{"compound": "Cl6PdSr", "space_group": "R-3", "method": "PBEsol", "remark": "doubtful", "hole effective mass (harmonic mean over directions) [m_e]": 2.416}
{"compound": "cesium dichlorobromide", "space_group": "P63/mmc", "system": "biaxial ε_∥ = +3%, (0001) plane", "method": "LDA", "remark": "doubtful", "hole effective mass (harmonic mean over directions) [m_e]": 2.415}
{"compound": "S7SnY4", "space_group": "P-3m1", "method": "GLLB-SC", "hole effective mass (harmonic mean over directions) [m_e]": 1.639}
{"compound": "Ag2CdSiS4", "space_group": "Pmn21", "method": "PBEsol", "hole effective mass (harmonic mean over directions) [m_e]": 0.844}